{"compound": "gaseous Te2⁺", "system": "doublet, cation of: ditellurium", "method": "ωB97X-D3(BJ)", "separation between the tellurium atoms [angstrom]": 2.433}